First-principles data

| Crystal | Theory | Remark | Result |
|---|---|---|---|
| a-Te0.53Ge0.26P0.14Si0.07 | r2SCAN with HSE06's shift | a learned potential made the glass; this method failed a lab check: Tauc gap, between like materials | theoretical E_Tauc 0.553 eV |
| a-Se0.58Sb0.22Ge0.2 | r2SCAN with HSE06's shift | a learned potential made the glass; this method failed a lab check: Tauc gap, between like materials | theoretical E_Tauc 1.211 eV |
| amorphous Sb40Se34Te26 | r2SCAN with HSE06's shift | a learned potential made the glass; this method failed a lab check: Tauc gap, between like materials | theoretical E_Tauc 0.986 eV |
| a-Ta0.64Mg0.36Ox | r2SCAN with HSE06's shift | a learned potential made the glass | theoretical E_Tauc 4.838 eV; n (λ = 633 nm) 1.985 |